DFT results

formula, space group, system, theory, remark, result
the gas-phase dissociative ionization e⁻ + HfF2(NH3) → HfF2 + NH3⁺ + 2 e⁻, -, -, ωB97M-V//ωB97X-D3(BJ), not checked against measurements; the spin-orbit correction may lower a closed shell slightly too much, thermochemical threshold E_th(0 K) 10.97 eV
the reaction Ir(CH2CHCH2)(CO)3(g) + AlI3(g) + 1/2 H2(g) → IrAl(s) + CH3CHCH2(g) + 3 CO(g) + 3/2 I2(g), -, -, ωB97M(2) with measured sublimation enthalpies and rev-vdW-DF2's formation energy of the solid, the same calculation in ωB97M-V missed its lab check, reaction enthalpy at 298 K 2.72 eV
(211) twin boundary in θ-CuAl2, -, -, GGA-PBEsol, not checked against measurements, ideal work of separation 2.37 J m-2
"Si(100)-(2×1), with one H on each dimer atom", -, "etch step (*Si)2(*SiH)SiF + HCl(g) → (*Si)(*SiH)SiClF + *SiH (HCl breaking the Si-Si back bond), 1.18 nm² cell", r2SCAN+rVV10, not checked against measurements, "pre-reaction adsorption energy, negative for a bound state -0.26 eV; reaction energy referenced to the separated reactants -0.46 eV"
wurtzite-structure AlN containing 16.7 at.% magnesium and 16.7 at.% titanium relative to total cations, -, "(0001) layer biaxially strained by -1%, one Al32Mg8Ti8N48 quasirandom cell, no configurational averaging", HSE06 on r2SCAN+rVV10 geometries, this method missed its lab check, calculated energy gap (counting any defect levels) 2.7 eV
H2 as a molecular interstitial in an amorphous InGaZnO4 model obtained by cooling at 3 K ps⁻¹, -, mean over sites beside voids, HISS + transition-state theory with r2SCAN prefactors, a learned potential made the glass; not checked against measurements, "log10 of the lowest-barrier hop rate per second for H2 migration, charge 0, at 100 °C -0.1; log10 of the lowest-barrier hop rate per second for H2 migration, charge 0, at 250 °C 3.4; log10 of the lowest-barrier hop rate per second for H2 migration, charge 0, at 400 °C 5.4"
gaseous Ni(NH2), -, name: amidonickel, ωB97M-V//ωB97X-D3(BJ), -, multiplicity of the most stable spin state 2
titanium mononitride (TiN), "Fm-3m, No. 225", "Cl randomly substituted for N, 12% of N sites, equivalent to 5.8 per 100 total lattice sites, no thermal vibrations, isotropic average", r2SCAN + Kubo-Greenwood on PBEsol geometries, not checked against measurements, residual resistivity ρ_0 56.8 uOhm cm; residual resistivity per unit defect concentration 9.8 μΩ cm per % of sites
hafnon (hafnium orthosilicate), -, "P in an interstitial position (P_{i}), best-case growth conditions for incorporation, μ_P = 0 eV with the elemental standard state as zero", r2SCAN with HSE06 band edges, a lower state may be missing; an unsure finite-size correction; not checked against measurements, "formation energy (charge +5, Fermi level at VBM) -9.35 eV; formation energy (charge +4, Fermi level at VBM) -6.17 eV; formation energy (charge +3, Fermi level at VBM) -4.19 eV; formation energy (charge -5, Fermi level at VBM) 36.13 eV; energy of defect formation with the Fermi level at the gap centre 6.68 eV"
the reaction CH2CHO* + O* → CH2CO* + OH* on Mo(110), -, -, RPBE//rev-vdW-DF2, not checked against measurements, "surface reaction energy ΔE, each adsorbate in its own cell 0.82 eV"
"aqueous conversion of [Co(C2H4NO2)(H2O)4]⁺ (octahedral, quartet, ligand bound by 1 O on N and 1 carbonyl O, protonated at amide N) to [Co(C2H4NO2)(H2O)5]⁺ (octahedral, quartet, ligand bound by 1 O on N, protonated at amide N)", -, "balanced by liquid water; ligand, in any protonation state: acetohydroxamate", PBE0-D3(BJ)/SMD//B3LYP-D4 with no outer waters, not checked against measurements, ΔG° at 25 °C 24.5 kJ/mol
RuAl, Pm-3m, "under a constant hydrostatic pressure of 8 GPa, in tension along [111], other stresses relaxed, stress and strain counted from the hydrostatic state", r²SCAN, "run without spin, though a magnetic state lies lower at the highest stress; past the first instability in r2SCAN", volume strain ε_V in tension at ε = 30% 11.3 %
aluminum nitride (AlN), -, "As-on-N substitution (AsN), q = +1, S = 1/2, no electron-phonon scattering, defect density 1e20 cm⁻³, orientational average", PBEsol (partly with r2SCAN force constants) + T-matrix and Boltzmann transport, "the same calculation in r2SCAN missed its lab check on dopants that give free carriers; the defect's scattering is probably a little low; leaves out scattering by the defect's spin or reorientation; from a small supercell, whose images affect the defect strongly; sensitive to a small gap between the defect's levels", lattice thermal conductivity κ_L at 200 K 109 W/(m·K); lattice thermal conductivity κ_L at 400 K 69.9 W/(m·K); lattice thermal conductivity κ_L at 600 K 53.5 W/(m·K)
"hydroxylated α-Al2O3(0001), with 15.3 bridging OH per nm²", -, "ordered monolayer of the silanetriol C6H8O3Si (O-H* + R-Si(OH)3 → O-Si(OH)2R* + H2O, R = phenyl), 3.41 molecules per nm², 2 per cell", optB88-vdW on rev-vdW-DF2 geometries, this kind of calculation missed its lab check; such changes were mostly too negative; the silanes aren't cross-linked, "work function change upon coating (vacuum level shift, no band bending) 0.31 eV"
gaseous CoF4⁺, -, "septet, cation of: cobalt tetrafluoride", ωB97X-D3(BJ), a ground state's spin is unsure, Hirshfeld charge on Co 0.86 e; least positive Hirshfeld partial charge among the fluorine atoms -0.04 e; most positive fluorine Hirshfeld atomic charge 0.24 e; Co Hirshfeld spin population 3.33; lowest Hirshfeld atomic spin density among the F atoms 0.54; highest Hirshfeld atomic spin density on any F atom 1.04
amorphous In-Ga-Zn-O (In:Ga:Zn = 1:3:2), -, "Ga atom (bonded to 4 O; 3.00 Å from the defect) at interstitial H (charge +1; as a hydroxyl; nearest metals Zn at 2.4 Å, In at 2.4 Å, Zn at 2.5 Å, Zn at 2.7 Å and Zn at 2.7 Å)", HSE06 on r2SCAN geometries, "such values missed their lab check; a learned potential made the glass; the sign means little, as η is near 1", ⁷¹Ga quadrupolar coupling constant C_Q -12.3 MHz